Compound	Space group	Functional	Mean radius of the first coordination shell around the indium site [Å]
InAlO3	Cm, No. 8	PBEsol	2.150